formula	symmetry	theory	result
Bi₃I₁₂Sb	R3, no. 146	PET-OMat-S+D3(BJ) (machine-learned potential)	polycrystalline shear modulus in the Voigt-Reuss-Hill approximation 6.89 GPa; VRH Young's modulus 17.07 GPa; highest zone-center phonon frequency of the computed cell 160.1 cm^-1; formation energy referenced to the R3̄ phases of BiI₃ and SbI₃ 0.465 meV atom⁻¹
ordered AlAs₀.₅Sb₀.₅	P3m1, no. 156	PBE	polycrystalline shear modulus in the Voigt-Reuss-Hill approximation 32.32 GPa; VRH Young's modulus 81.34 GPa; elastic stiffness coefficient c11 102.5 GPa; elastic stiffness coefficient c12 36.31 GPa; elastic stiffness coefficient c13 26.52 GPa; elastic stiffness coefficient c33 121.0 GPa